Compound	Symmetry	System	Theory	Remark	Result
Pb$_7$Si	P$\bar{4}$3m	-	MGGAC	-	DOS near E$_F$ (about ±0.2 eV) 0.202 states/eV per atom
alpha-Sn	Fd-3m	+1.6% uniaxial strain along [001]	r²SCAN	-	DOS near E$_F$ (about ±0.2 eV) 0.034 states/eV per atom; total energy per atom referenced to zero strain 1.333 meV/atom; uniaxial stress σ (positive in tension) 0.757 GPa
V$_2$Ni$_2$PtPd	Pmm2	(100) in-plane biaxial strain of -1.5%	LDA	-	DOS near E$_F$ (about ±0.2 eV) 0.859 states/eV per atom
Ag2CuRu	P4mm	-	HSE	-	DOS near E$_F$ (about ±0.2 eV) 0.581 states/eV per atom; average v$_F$ 5.051 10⁵ m/s; Hill shear modulus 39.73 GPa; E$_{VRH}$ 108.9 GPa; ν$_H$ 0.371; speed of sound (longitudinal, polycrystalline) 4.288 km/s
L12 Ni3Sn	Pm-3m	+1.6% uniaxial strain along [001]	r2SCAN+SOC	-	DOS near E$_F$ (about ±0.2 eV) 0.666 states/eV per atom; average v$_F$ 1.495 10⁵ m/s; total energy per atom referenced to zero strain 1.723 meV/atom; uniaxial stress σ (positive in tension) 2.834 GPa
Sc$_4$AsP$_2$Te	Cmmm	-	HSE	-	DOS near E$_F$ (about ±0.2 eV) 0.227 states/eV per atom; Hill shear modulus 63.04 GPa; E$_{VRH}$ 154.3 GPa; ν$_H$ 0.224; speed of sound (longitudinal, polycrystalline) 6.293 km/s; polycrystalline transverse sound velocity 3.753 km/s
PtPd	I41/amd	-	GGA-PBEsol	-	DOS near E$_F$ (about ±0.2 eV) 1.932 states/eV per atom; average v$_F$ 2.891 10⁵ m/s; Drude ħω_p (rms average over x, y and z) 6.554 eV; ab-plane unscreened plasma frequency 6.901 eV; intraband plasma frequency ω$_p$ (E ∥ c) 5.798 eV; orientationally averaged ρλ figure of merit 4.468 10⁻¹⁶ Ω m²
RuPt	P4/nmm	-	r²SCAN	-	DOS near E$_F$ (about ±0.2 eV) 0.820 states/eV per atom; average v$_F$ 5.652 10⁵ m/s; Drude ħω_p (rms average over x, y and z) 7.638 eV; ab-plane unscreened plasma frequency 8.372 eV; intraband plasma frequency ω$_p$ (E ∥ c) 5.900 eV; orientationally averaged ρλ figure of merit 5.551 10⁻¹⁶ Ω m²
La$_3$AuGa$_2$	P4/mmm	-	HSE	doubtful	DOS near E$_F$ (about ±0.2 eV) 0.696 states/eV per atom
Mg4CuGa	I422	-	HSE03	-	DOS near E$_F$ (about ±0.2 eV) 0.361 states/eV per atom; Hill shear modulus 19.35 GPa; E$_{VRH}$ 51.42 GPa; second-order elastic constant C$_{11}$ 68.01 GPa; second-order elastic constant C$_{12}$ 59.39 GPa; second-order elastic constant C$_{13}$ 28.20 GPa
CaPd$_3$Au$_2$	P6/mmm	-	WC	-	DOS near E$_F$ (about ±0.2 eV) 0.472 states/eV per atom
SrCaAg2Ga2	P-3m1	-	GGA-PBEsol	-	DOS near E$_F$ (about ±0.2 eV) 0.648 states/eV per atom; Hill shear modulus 22.65 GPa; E$_{VRH}$ 58.86 GPa; second-order elastic constant C$_{11}$ 100.2 GPa; second-order elastic constant C$_{12}$ 42.04 GPa; second-order elastic constant C$_{13}$ 34.79 GPa
HfSn$_2$Te$_6$	P$\bar{3}$m1	(0001) in-plane biaxial strain of -1%	rVV10	-	DOS near E$_F$ (about ±0.2 eV) 0.521 states/eV per atom; total energy per atom referenced to zero strain 1.028 meV/atom; direction-averaged in-plane stress σ$_{ip}$ (positive for tension) -0.584 GPa
FeCd$_2$Ag	P4/mmm	ε$_{biax}$ = +3% in the (001) plane, all other strains zero	LDA	-	DOS near E$_F$ (about ±0.2 eV) 0.628 states/eV per atom; average v$_F$ 4.843 10⁵ m/s; spin polarization around the Fermi energy -46.08 %; largest local magnetic moment (spin contribution) 2.518 μB
Ga$_2$B$_2$AsBi$_3$	C2	-	AM05	-	DOS near E$_F$ (about ±0.2 eV) 0.030 states/eV per atom
Sc$_2$Pd$_2$AgAu	Amm2	-	r2SCAN+SOC	-	DOS near E$_F$ (about ±0.2 eV) 0.561 states/eV per atom
Ti$_3$Bi$_2$	R$\bar{3}$m	-	OFR2	-	DOS near E$_F$ (about ±0.2 eV) 0.708 states/eV per atom
Mg$_4$RhPd$_2$Au	R$\bar{3}$m	-	HISS+SOC	-	DOS near E$_F$ (about ±0.2 eV) 0.349 states/eV per atom
Zr3Mo	Cmmm	on the lattice of Ta3Mo	MS-PBEl	-	DOS near E$_F$ (about ±0.2 eV) 1.009 states/eV per atom
HfVS$_2$Te$_2$	P$\bar{6}$m2	constrained to the HfMoS$_2$Te$_2$ lattice	SCAN	-	DOS near E$_F$ (about ±0.2 eV) 0.366 states/eV per atom; spin polarization around the Fermi energy -14.10 %; largest local magnetic moment (spin contribution) 1.349 μB
Au$_2$AgSb$_2$Sn	P$\bar{4}$m2	-	r²SCAN	-	DOS near E$_F$ (about ±0.2 eV) 0.289 states/eV per atom; Drude ħω_p (rms average over x, y and z) 5.035 eV; ab-plane unscreened plasma frequency 4.699 eV; intraband plasma frequency ω$_p$ (E ∥ c) 5.648 eV; orientationally averaged ρλ figure of merit 17.86 10⁻¹⁶ Ω m²; in-plane ρ$_0$ × λ (⊥ c) 19.33 10⁻¹⁶ Ω m²
Nb$_2$ZnC	P6$_3$/mmc	-	LDA	-	DOS near E$_F$ (about ±0.2 eV) 0.389 states/eV per atom
ScCo3B2	P6/mmm	+3% uniaxial strain along [11-20], other dimensions held	GGA-PBEsol	-	DOS near E$_F$ (about ±0.2 eV) 0.529 states/eV per atom; total energy per atom referenced to zero strain 11.25 meV/atom; uniaxial stress σ (positive in tension) 11.48 GPa
beta-WB	Cmcm	ε = +1% along [001], all other strain components zero	r²SCAN	-	DOS near E$_F$ (about ±0.2 eV) 0.369 states/eV per atom; average v$_F$ 7.005 10⁵ m/s; total energy per atom referenced to zero strain 1.782 meV/atom; uniaxial stress σ (positive in tension) 5.582 GPa